Calculated properties

- MoV₃S₄Se₄ [P3m1, trigonal]: SCAN+rVV10 DOS within ~0.4 eV of E_F 0.514 states/eV per atom, spin polarization around the Fermi energy 27.35 %, largest local spin magnetic moment μ_spin 1.112 μB